platinum tetrafluoride (PtF$_4$) (No. 43)
functional: r2SCAN with spin–orbit coupling
remark: The undoped crystal's own electrons and holes change the coefficient by 10 μV/K or more up to 10¹⁸ per cm³ at 900 K, and the second set's often at heavier doping and lower temperature too. Those values hang on the gap, and on giving electrons and holes the same relaxation time. r2SCAN usually makes a gap too narrow. HSE06 gives these bands a gap of 3.33 eV; The holes are so heavy that they may hop rather than move in bands, which the calculation assumes
undoped conductivity over relaxation time (a, 900 K): 0.00033 ×10¹⁸ per Ω m s
undoped conductivity over relaxation time (b, 900 K): 0.00040 ×10¹⁸ per Ω m s
undoped conductivity over relaxation time (c, 900 K): 0.00021 ×10¹⁸ per Ω m s

BaSb$_3$ (No. 12), electrons as charge carriers
functional: r2SCAN with spin–orbit coupling
remark: The undoped crystal's own electrons and holes change the coefficient by 10 μV/K or more up to 10²⁰ per cm³ at 300 K, up to 10²¹ at 600 K and up to 10²¹ at 900 K, and the second set's often at heavier doping and lower temperature too. Those values, of which some even have their sign reversed, hang on the overlap, and on giving electrons and holes the same relaxation time. r2SCAN can close a real gap. HSE06 gives these bands no gap
Seebeck coefficient at 900 K (doping 1e+18 per cm³): -12 μV/K
Seebeck coefficient at 900 K (doping 1e+19 per cm³): -12 μV/K
Seebeck coefficient at 900 K (doping 1e+20 per cm³): -17 μV/K
Seebeck coefficient at 900 K (doping 1e+21 per cm³): -55 μV/K

AlF$_6$GaZn (No. 149)
functional: r2SCAN
electron Frohlich coupling: 5.99
hole Frohlich coupling: 9.62
mean longitudinal polar phonon: 33 meV

BeCdSe$_2$ (No. 8), 600 K
functional: r2SCAN
lattice thermal conductivity: 3.0 W/(m K)
isotopically pure lattice thermal conductivity: 3.0 W/(m K)
lattice thermal conductivity in 100 nm grains: 1.9 W/(m K)
lattice thermal diffusivity: 1.6 mm²/s
isochoric heat capacity: 1.80 MJ/(m³ K)
heat capacity weighted anharmonic linewidth percent of frequency: 2.8

rubidium magnesium iodide (RbMgI$_3$) (No. 62)
functional: r2SCAN+rVV10
highest phonon frequency: 263 cm-1
highest longitudinal phonon frequency at gamma: 263 cm-1
mean phonon frequency: 94 cm-1
Debye temperature of the mean phonon frequency: 180 K
widest phonon gap: 31 cm-1
zero point energy: 17.4 meV/atom

2H-MoS2 (P63/mmc), at 300 K
functional: r2SCAN+rVV10
median speed (heat carriers along the best direction): 3.3 km/s
median lifetime (heat carriers along the best direction): 32 ps

Ca$_2$LaN$_4$Ta (No. 31)
functional: r2SCAN
mean phonon frequency (Ca): 228 cm-1
mean phonon frequency (La): 130 cm-1
mean phonon frequency (Ta): 180 cm-1
mean phonon frequency (N): 466 cm-1

strontianite (SrCO3) (Pnma), holes
functional: HSE06 with spin–orbit coupling
Seebeck coefficient at 600 K (doping 1e+18 per cm³): 771 μV/K
Seebeck coefficient at 600 K (doping 1e+19 per cm³): 573 μV/K
Seebeck coefficient at 600 K (doping 1e+20 per cm³): 375 μV/K
Seebeck coefficient at 600 K (doping 1e+21 per cm³): 179 μV/K